HfAg2Zn3 [P6/mmm] | r²SCAN | smallest zinc–zinc separation d_min 2.55 angstrom | Ag–Zn nearest-neighbor distance 2.65 angstrom | Hf–Ag nearest-neighbor distance 2.95 angstrom
ordered Ta0.5Nb0.5MoB2 [Amm2, orthorhombic] | r²SCAN | modulus of the niobium nuclear quadrupole coupling e²Qq/h 6.30 MHz | position of the highest-frequency peak in the niobium NQR spectrum 1.05 MHz | electric field gradient V_zz at Mo -2.78 ×10²¹ V/m² | asymmetry parameter of the electric field gradient at Mo 0.99 | modulus of the molybdenum nuclear quadrupole coupling e²Qq/h 1.48 MHz | position of the highest-frequency peak in the molybdenum NQR spectrum 0.393 MHz
Sr2CaNbO6 [C2/m] | r²SCAN | ħω_p 0.89 eV | v_F,rms 0.88 ×10⁵ m/s | product of resistivity and mean free path 60.2 ×10⁻¹⁶ Ω m² | lowest Drude plasma frequency 0.75 eV | ω_p,max 1.01 eV | product of bulk resistivity and mean free path (ρ_0λ) along the optimal axis 47.1 ×10⁻¹⁶ Ω m²
MgCu8Zn2 [Immm] | r²SCAN | lightness in the CIE L*a*b* color space 92 | color coordinate a* -1 | colour coordinate b* 17 | chroma in the CIE L*a*b* colour space 17
ordered In0.5Al0.5F3 [C2/m, monoclinic] | r2SCAN+rVV10 | effective DOS N_v (T = 300 K) 9.8e+20 per cm³ | valence-band separation E_v1 − E_v2 0.00 eV
Y3RhPt2GaSn2 [Amm2, orthorhombic] | r²SCAN | average Bader volume of Y 14.8 Å^3 | average Bader volume of Rh 21.6 Å^3 | average Bader volume of Pt 27.8 Å^3 | average Bader volume of Ga 18.2 Å^3 | average Bader volume of Sn 23.2 Å^3
Ti2Mn2RhIrAl2 [P-4m2, tetragonal] | r2SCAN + SOC | magnetocrystalline anisotropy coefficient 0.51 MJ/m³ | magnetic anisotropy energy (MAE) 0.35 meV per magnetic atom
Tl2CuZnF6 [I4/mmm] | r2SCAN+U | E_hull 5 meV atom⁻¹ | crystal density 7.60 g/cm³ | heat of formation with spin-orbit effects included -2.104 eV atom⁻¹
ordered Ta0.5Nb0.5Fe2 [F-43m, cubic] | r²SCAN | optical dielectric constant (real part, 633 nm) 0.78 | ε″(633 nm) 33
Ti4NSe5 [C2/m, monoclinic] | r²SCAN | mean Bader effective charge Q_B of Ti 1.63 e | mean Bader effective charge Q_B of N -1.92 e | mean Bader effective charge Q_B of Se -0.92 e
C13H15N3O2 [P-1] | r2SCAN+rVV10 shifted to the HSE06 gap | refractive index n (λ → ∞) 1.79 | electronic contribution to the dielectric constant 3.21 | real part of the complex refractive index at 589 nm 1.86 | optical birefringence (λ → ∞) 0.461 | birefringence at 589 nm 0.562 | Abbe no. 15
Ti2TaMo3 [Cmmm, orthorhombic] | r²SCAN | theoretical VBM–CBM gap 0.00 eV
Y6RhSe3S2 [C2/m, monoclinic] | r²SCAN | σ_abs/V for a small spherical nanoparticle in water at λ = 400–700 nm 25 μm²/μm³ | σ_abs/V for a small spherical nanoparticle in water at λ = 700–1350 nm 12 μm²/μm³
Rb2UO2F4 [C2/m, monoclinic] | r²SCAN | atomic volume 18.1 Å^3/atom
C12H13F3N2O4 [P21, monoclinic] | r2SCAN+rVV10 | atomic volume 9.1 Å^3/atom
Hf4ZrRu5 [P4/mmm] | r²SCAN | ħω_p 4.09 eV | v_F,rms 7.68 ×10⁵ m/s | product of resistivity and mean free path 23.3 ×10⁻¹⁶ Ω m² | lowest Drude plasma frequency 3.88 eV | ω_p,max 4.20 eV | product of bulk resistivity and mean free path (ρ_0λ) along the optimal axis 22.2 ×10⁻¹⁶ Ω m²